MoS2 [P63/mmc], carriers: holes; PBEsol, with HSE06's band energies; relative contribution of acoustic modes to the resistivity of holes, to the nearest 5%: 80 %; hole density-of-states effective mass (HSE06 bands): 0.63 m₀
hexagonal TlBi [P-6m2]; r2SCAN+rVV10; atomic volume: 31.4 Å3/atom
rhombohedral Ag2NbSbO6 [R-3]; r2SCAN; atomic volume: 12.0 Å3/atom
orthorhombic iron diantimonide (FeSb2) [Pnnm], (101) slab, non-spin-polarized; PBEsol; surface energy per unit area: 1.09 J/m²
rhombohedral Mg2BN2Cl [R-3m], temperature: 300; HSE06; HSE06 κph(300 K) along the crystallographic c axis from the Peierls–Boltzmann equation: 4.98 W/(m·K)
orthorhombic K2Hg2CdS4 [Pbcn]; r2SCAN+rVV10; magnetic moment per atom: 0.00 μB per atom
rhombohedral Rb3TlRe4Se10 [R3], temperature: 300; Boltzmann equation in r2SCAN+rVV10; average lattice thermal conductivity at 300 K from the Boltzmann transport equation with r2SCAN: 0.32 W/(m·K); lattice thermal conductivity along the least conductive direction at 300 K (BTE, r2SCAN): 0.32 W/(m·K); lattice thermal conductivity anisotropy ratio κ_max/κ_min at 300 K (BTE, r2SCAN): 1.02; r2SCAN+vdW average phonon linewidth-to-frequency ratio at 300 K: 3.6 %; proportion of κ_lat due to interband phonon tunnelling at 300 K (r2SCAN with vdW interactions): 50 %
cubic Zr3ON3 [I-43m], spin-orbit: if heavy; anisotropic Eliashberg theory in r2SCAN; anisotropic Eliashberg Tc (r2SCAN, with any spin-orbit correction): 8.5 K
monoclinic (B3P4H16)(BF4) [P21/m], (10-1) slab; r2SCAN+rVV10 (remark: perhaps lowered by a distortion); surface energy per unit area: 0.16 J/m²
cubic CoNiBe2 [Fm-3m], reaction: uptake_O2; the RPA on a reaction (on r2SCAN's orbitals); −ΔE_RPA for O2 uptake: 11.22 eV per molecule
Ca3Sc4Bi4 [Immm]; r2SCAN; ρ: 5.90 g/cc; formation energy ΔEcp relative to the most competing phases: 125 meV atom⁻¹; cohesive energy: 3.58 eV atom⁻¹; Fermi-level density of states: 0.47 per eV per atom
tetragonal strontium digermanide (SrGe2) [I41/amd], (110) slab; r2SCAN; workfunction: 3.44 eV
gadolinium titanate pyrochlore (211) surface; r2SCAN; surface energy per unit area: 1.56 J/m²
Pb2SnGeTe4 [Cm], temperature: 300; derived from AMSET without the carriers' screening of phonons (r2SCAN's bands fitted to HSE06's, with spin-orbit coupling), and from the phonons' Boltzmann equation (r2SCAN+rVV10); ZT_max (n-type, T = 600 K, κph scaled from 300 K): 1.38
VWC [P21212], (001) surface; r2SCAN; surface energy per unit area: 3.35 J/m²
tetragonal KTeO3 (100) surface [I4]; r2SCAN; E_vac − E_VBM: 6.05 eV